First-principles data

Calculations on an ordered monolayer of the phosphonic acid C7H9O3P (R-PO(OH)2 → RPO3H* + ½ H2, R = benzyl) on bare Ru(0001) (3.17 molecules per nm², 1 per cell) with rev-vdW-DF2 (remark: this kind of calculation missed its lab check) yield a molecular layer thickness, taken as the vertical distance from the uncoated surface's top atom to the layer's top atom, H not counted of 6.8 Å.
Calculations on a surface Si atom (bonded to 4 Ti and 2 Si, and to 2 C and Co of the adsorbate; level with the adsorbate-free surface's top heavy atom) beside intact adsorbed dicobalt hexacarbonyl tert-butylacetylene on bare (001) surface of C54-TiSi₂ (adsorbate coverage of 0.64 per nm²) with PBEsol ΔSCF on r2SCAN+rVV10 geometries (remark: its lab check passed, but had no case like this; the thin slab distorts; the surface is metastable, as it has a lower form; partly dissociated, with a bond stretched by over 18%) yield a Si 2p3/2 core-level binding energy (CLBE, Fermi-level reference, aligned to one measured peak) of 99.82 eV and a Si 2p3/2 core-level shift with respect to the substrate line of 0.66 eV.
With ωB97M-V//ωB97X-D3(BJ), we obtain for the bimolecular gas-phase abstraction step OH + Ti(CH₃)Cl₃ → H₂O + Ti(CH₂)Cl₃ (remark: this method missed its lab check on activation energies) an enthalpy barrier at 298 K with respect to the free reactants on the doublet potential energy surface of 5.7 kJ mol⁻¹.
Calculations on a free-standing Hf₀.₅Zr₀.₅O₂ slab (parent phase: tetragonal P42/nmc, orientation: (110), cation layers: 6) (indexed using lattice parameters 3.6, 3.6 and 5.2 Å, Hf planes alternating with Zr planes, 1 exchange(s) of type O → 2 Cl per 26 Å² on each of the two surfaces) with HSE06 on r2SCAN+rVV10 geometries (remark: not checked against measurements; the film left that phase as it relaxed, and what it became depends on the search) yield a surface excess energy per unit area, averaged over the top and bottom surfaces and referenced to the crystal and free HCl and H₂O at 0 K of 0.617 J m⁻², a ΔE vs. bulk m-phase (P21/c) and free HCl and H₂O at 0 K of 293.1 meV per cation and an absolute difference in E_vac between the top and bottom surfaces of 0.11 eV.
Calculations on the recoil ejection of TiO from the surface of initially bare TiN(100), then modified (N replaced by 2 O: 1.4 per nm²) (kick along the outward normal to the group TiO as a whole with ligands that it shared with its neighbours, which has 4 Ti-N and 4 O-Ti bonds to the surface and whose Ti lies 2.24 Å below the highest atom, 0.71 nm² cell at 0 K) with r2SCAN molecular dynamics (remark: not checked against measurements; may be off, as the trajectory didn't conserve energy well; the threshold for a recoil of one of its atoms alone could be quite different) yield a threshold recoil energy E_th of 12.1 eV and a ratio of the threshold recoil energy T_th to the fixed-atom removal energy E_rem of 0.92.
With r2SCAN, we obtain for an O atom (bonded to 1 Ga and 3 Zn at 1.88 to 2.17 Å) in gallium zinc oxide (amorphous, 1 Ga per 2 Zn) (defect-free quenched configuration #5) (remark: such values missed their lab check; a learned potential made the glass) a C_Q (e²qQ/h) of ¹⁷O of 1.88 MHz and a η (EFG) of 0.85.
With PBE0-D3(BJ)/SMD//B3LYP-D4, we obtain for solution-phase (water) cleavage of Si-H in cluster SiH(CH₃)₂-H representing H-rich SiC or SiCO, by OH⁻ (with 3 extra explicit water molecules and 1 M etchant, via an associative route) (remark: this method missed its lab check; the change with temperature is unreliable) a log10 of the reaction rate per bond in 1/s from the Eyring equation at 80 °C with 1 M etchant of 0.0.
Calculations on a single Y impurity atom in H-free SiOC glass with 9% C (in charge state +1, E_F = (E_VBM + E_CBM)/2, averaged over the most favourable site per cell) with r2SCAN (remark: not checked against measurements; the glass is a bond-switching model) yield an insertion energy relative to bulk Y of -1.63 eV and a solution energy referenced to the isolated Y atom of -5.74 eV.
Calculations on a regular Si-O bond near the interface of the (100) face of orthorhombic HfO₂ on amorphous SiO₂ (0.6 Å into the amorphous SiO2 from interface 1, total charge 0, reaction: Si-O + H2 → Si-H + H-O) with HSE06 + transition-state theory with a kT/h prefactor (remark: one path at one site in one model; may include a change elsewhere in the stack; not checked against measurements) yield a common logarithm of the forward rate coefficient in s⁻¹, with zero-point correction, at 125 °C of -24.2, a common logarithm of the forward rate coefficient in s⁻¹, with zero-point correction, at 400 °C of -8.8, a log10 k_r (s⁻¹, ZPE-corrected, T = 125 °C) of 6.2 and a log10 k_r (s⁻¹, ZPE-corrected, T = 400 °C) of 9.2.
Calculations on the complex formed by a Ca-on-Al substitution and an Y-on-Al substitution in α-Al₂O₃ in R3̄c, rhombohedral (in the q = -1 charge state) with r2SCAN (remark: such values missed their lab check) yield a defect-induced change in the 1s binding energy of one oxygen atom 3.3 Å from the center of the defect (initial-state model, relative to the perfect crystal) of -0.58 eV, a defect-induced change in the 1s binding energy of one oxygen atom 3.5 Å from the center of the defect (initial-state model, relative to the perfect crystal) of -0.62 eV, a defect-induced change in the 1s binding energy of one oxygen atom 3.7 Å from the center of the defect (initial-state model, relative to the perfect crystal) of -1.16 eV and a defect-induced change in the 1s binding energy of one oxygen atom 4.0 Å from the center of the defect (initial-state model, relative to the perfect crystal) of -0.59 eV.
Calculations on H_i defect in amorphous Al-Sn-Zn oxide, cation ratio Al:Sn:Zn = 1:2:4 with HSE06 (remark: a learned potential made the glass; not checked against measurements; leaves out levels buried in the valence band; some of its traps are shallow in r2SCAN, and may ionise in a larger cell) yield a standard deviation of the occupied single-particle (Kohn-Sham) defect level across sites, hydroxyl beside two trapped electrons, q = -1 of 0.51 eV.
Calculations on the reaction Mo(N(CH3)2)4(NH3)* → Mo(N(CH3)2)3(NH3)* + N(CH3)2* on Mo/N-terminated β-Mo2N(001) with harmonic transition-state theory on RPBE//rev-vdW-DF2 (remark: only an estimate, as no saddle converged) yield a log10 k_f(200 °C) in s⁻¹ of 10.5, a log10 k_f(300 °C) in s⁻¹ of 10.9, a log10 k_f(400 °C) in s⁻¹ of 11.2 and a log10 of the reverse rate constant in s⁻¹ at 300 °C, per site at unit coverages of -2.0.
With r2SCAN, we obtain for Cd-substituted 3C-SiC (F-43m) at a doping level of 1.5×10²¹ atoms/cm³ (3.12% of Si lattice positions) (periodic dopants in charge state q = 0, undoped lattice parameters from r2SCAN, w/o SOC) (remark: not checked against measurements) a mag. moment/dopant of 2 μB, a magnetisation projected onto the Cd atom of 0.19 μB and a spin magnetic moment on the atoms coordinating Cd of 0.67 μB.
Calculations on an Ir-on-Al substitution in wurtzite AlN in P6₃mc, hexagonal (q = -1, 3 unpaired spins) with r2SCAN yield a nearest-neighbor Ir–N distance of 2.10 Å, a spring constant for stretching between iridium and the closest nitrogen atom of 7.4 eV/Å², a distance from Ir to each of its 2nd to 4th closest N neighbours of 2.15 Å and an Ir–N stretching force constant for the 2nd to 4th nearest N atoms of 6.7 eV/Å².
With HSE06 ΔSCF, we obtain for an O atom (bonded to 3 Zr at 2.02 to 2.15 Å; 2.8 Å from the defect's centre; 4.3 Å into the amorphous ZrO2 from the interface) at an O vacancy (charge +2; 5.6 Å into the amorphous ZrO2 from the interface) in a stack of amorphous ZrO2 on amorphous Al2O3 (remark: atoms' shifts narrowly missed their lab check; one small model of the interface; includes a wider rearrangement of the stack) an O 1s binding energy shift with respect to the same atom without the defect of 0.44 eV.
With HSE06, we obtain for O_i point defect near the interface of a-HfO₂ on a-In₂O₃ (1.1 Å into the amorphous In2O3 from interface 2, bonded to 2 In + 1 O at charge +2, bonded to 1 Hf + 3 In at charge -2) (remark: one site in one model; the glass itself may hold the carrier; includes a wider rearrangement of the stack; the defect moves or rebonds away from this site; not converged with the cell's size; its depth differs with its charge; this method missed its lab check) a +2/0 trap level above the valence band edge of amorphous In₂O₃ of 1.54 eV, a thermodynamic transition level (+2/0), energy below the conduction band minimum of amorphous In₂O₃ of 0.50 eV, a +2/0 trap level above the valence band edge of amorphous HfO₂ of 1.56 eV and a thermodynamic transition level (+2/0), energy below the conduction band minimum of amorphous HfO₂ of 4.00 eV.
With r2SCAN, we obtain for the recoil ejection of I from the surface of Si(100)(2×1) with H–Si–Si–H dimers after replacement of H by I to a coverage of 0.8 × 10¹⁴ atoms/cm² (outermost I atom with 1 I-Si bond to the surface, recoil along the outward surface normal, 1.18 nm² cell, 0 K) (remark: Bader's method divides the host's own bonds unreliably) a pre-recoil average Bader net charge of the silicon atoms bonded to it of 0.34 e.
Calculations on gaseous SiMe3 (name: trimethylsilyl radical) with G0W0@ωB97X-D3(BJ)//ωB97X-D3(BJ) (remark: not checked against measurements) yield a vertical ionization energy from occupied level 1 (counted from the HOMO, degenerate levels as one) of 7.6 eV, a vertical ionization energy from occupied level 2 (counted from the HOMO, degenerate levels as one) of 11.1 eV, a vertical ionization energy from occupied level 3 (counted from the HOMO, degenerate levels as one) of 13.8 eV, a vertical ionization energy from occupied level 4 (counted from the HOMO, degenerate levels as one) of 14.0 eV, a vertical ionization energy from occupied level 5 (counted from the HOMO, degenerate levels as one) of 14.5 eV and a vertical ionization energy from occupied level 6 (counted from the HOMO, degenerate levels as one) of 15.2 eV.
With PBEsol on r2SCAN geometries, we obtain for dissolved Ga in TaN in P-62m (rich limits set by the pure elements or spontaneous vacancies, ignoring other compounds) (remark: the same calculation in r2SCAN missed its lab check; may not be converged with the cell's size; this route is in doubt) a Q (V_Ta mechanism, equilibrium, Ta-rich, from the most stable site) of 7.62 eV and a N-rich equilibrium activation enthalpy of diffusion via V_Ta, with its most stable site as the zero of energy of 4.93 eV.
Calculations on Ir(C2H4)2Cp adsorbed on Ir(111) precovered with 1.9 (Cp) per nm² (in-plane cell area 1.61 nm²) with optB88-vdW//rev-vdW-DF2 (remark: the same calculation in rev-vdW-DF2 missed its lab check on clean surfaces; the layer has a lower arrangement that the search missed; it binds differently on the clean surface) yield a change in adsorbate binding energy from the clean surface (positive = weakened, negative = strengthened) of -0.10 eV.
With r2SCAN with HSE06 band edges, we obtain for an interstitial Cl atom in YAG (Al₅O₁₂Y₃) (each chemical potential set to the energy per atom of the pure element) (remark: a lower state may be missing; the guest may have taken a host atom's site; not checked against measurements) a favored charge state for the Fermi level at the gap center of 0.00 e.
Calculations on S migration by the vacancy mechanism in rutile GeO2 in P42/mnm (path: the lowest for long-range travel within one plane, on O's site, paired with a vacancy of O, charge +2) with HSE06 (remark: not checked against measurements) yield a migration energy ΔE_m of 2.20 eV.
With r2SCAN, we obtain for AsB in F4̄3m, cubic (compressed along the [100] axis, cell otherwise free to relax) a σ_true (compression positive) at compressive strain ε = 24% of 35.0 GPa, a σ_true (compression positive) at compressive strain ε = 26% of 34.8 GPa, a σ_true (compression positive) at compressive strain ε = 28% of 34.7 GPa and a σ_true (compression positive) at compressive strain ε = 30% of 33.4 GPa.
Calculations on the aqueous cleavage of the Si-O bond of Si(OSiH3)2(CH3)-OSiH3 (a cluster model of a low-k organosilicate) by water (helped by F⁻) (with 3 extra explicit water molecules and 1 M etchant, via an associative route) with ωB97M-V/SMD//B3LYP-D4 (remark: this method missed its lab check) yield a largest free energy barrier at 25 °C measured from the reactants or any preceding minimum of 93.2 kJ mol⁻¹, a log10 of the reaction rate per bond in 1/s from the Eyring equation at 25 °C with 1 M etchant of -3.5 and a log_10 of the second-order transition-state theory rate constant per bond in M⁻¹ s⁻¹ (25 °C, dilute limit) of -3.5.
With HSE06 on r2SCAN geometries, we obtain for a Ga atom (bonded to 4 O; 2.02 Å from the defect) at an O vacancy (charge +2; the missing O was bonded to 1 Ga and 3 Zn; nearest metals Ga at 2.0 Å, Zn at 2.1 Å, Zn at 2.6 Å, Zn at 2.7 Å and Ga at 3.2 Å) in gallium zinc oxide (amorphous, 1 Ga per 5 Zn) (remark: such values missed their lab check; a learned potential made the glass) a ⁷¹Ga QCC (C_Q) of 29.3 MHz.
Calculations on the reaction CH3C* → CH3* + C* on Al/Cu-terminated η2-CuAl(001) (axes b < c < a) with harmonic transition-state theory on r2SCAN+rVV10//rev-vdW-DF2 (remark: the same calculation in rev-vdW-DF2 missed its lab check on barriers) yield a log10 k_f(200 °C) in s⁻¹ of -7.9, a log10 k_f(300 °C) in s⁻¹ of -4.3, a log10 k_f(400 °C) in s⁻¹ of -1.7 and a log10 of the reverse rate constant in s⁻¹ at 300 °C, per site at unit coverages of -1.5.
Calculations on one Ta atom filling a single Al vacancy 4.2 Å beneath the Al/Ru-terminated (110) facet of RuAl with rev-vdW-DF2 (remark: this method missed its lab check on pure metals) yield an E_sub (Ta replacing Al, solid Ta and Al as references) of -0.47 eV.
With collision theory for hard spheres 5 Å across, we obtain for the addition Ta((CH₃)₃CN)(N(CH₃)₂)3(g) + HCl(g) → Ta((CH₃)₃CNH)(N(CH₃)₂)3Cl(g) (remark: not checked against measurements; no saddle was found, and the real rate may be far lower; may be far slower at low pressure) a log10 of an upper limit on the rate constant (cm³ molecule⁻¹ s⁻¹) at 100 °C in the high-pressure limit of -9.4, a log10 of an upper limit on the rate constant (cm³ molecule⁻¹ s⁻¹) at 200 °C in the high-pressure limit of -9.4, a log10 of an upper limit on the rate constant (cm³ molecule⁻¹ s⁻¹) at 300 °C in the high-pressure limit of -9.3 and a log10 of an upper limit on the rate constant (cm³ molecule⁻¹ s⁻¹) at 400 °C in the high-pressure limit of -9.3.
Calculations on a surface W atom (bonded to 10 W, and to Br of the adsorbate; level with the adsorbate-free surface's top heavy atom; one of 4 alike) beside reacted TiBr4 (split into Br2Ti (on W) and 2 × Br (on W)) on clean W(110) surface (adsorbate coverage of 0.88 per nm²) with RPBE ΔSCF on r2SCAN+rVV10 geometries (remark: its lab check passed, but had no case like this; other products may be lower) yield a W 4f7/2 core-level binding energy (CLBE, Fermi-level reference, aligned to one measured peak) of 31.20 eV and a W 4f7/2 core-level shift with respect to the substrate line of -0.19 eV.
With r2SCAN+rVV10//rev-vdW-DF2, we obtain for the splitting of surface-bound SiH₃Cl into adsorbed SiH₃ and one chlorine adatom on the silicon-terminated (112) face of tetragonal WSi₂ precovered with 16.9 fluorine atoms per square nanometer (in-plane cell area 1.24 nm²) (remark: the same calculation in rev-vdW-DF2 missed its lab check on clean surfaces' barriers; the layer has a lower arrangement that the search missed; the surface itself rearranges; the layer rearranges into a higher form than its reference, and a lower one may exist; may include a further rebuilding of the surface; it binds differently on the clean surface) an E_TS(covered) − E_TS(clean), both relative to the gas phase of 3.96 eV.
Calculations on the ligand transfer F* + TiCl4 → Cl* + TiFCl3, which hands Cl to a top Al atom (originally bonded to 6 F; already with 1 Cl in place of as many F) on α-AlF₃(011̄2) at its sixfold-coordinated site (surface area of 1.92 nm² per cell) with rev-vdW-DF2//r2SCAN+rVV10 (remark: not checked against measurements) yield an adsorption energy E_ads prior to reaction, with negative values for exothermic adsorption of -1.24 eV.
Calculations on Rh in place of one Si atom 2.7 Å below the Si-terminated IrSi(011) surface (axes b < a < c) with BEEF-vdW on rescaled rev-vdW-DF2 geometries (remark: the same calculation in rev-vdW-DF2 missed its lab check on pure metals; a whole plane shifted sideways, so it may depend on the slab's size; reference state: a whole plane shifted sideways, so it may depend on the slab's size) yield an impurity segregation energy, E(this site) − E(same site type 4.5 Å deep) of 0.22 eV.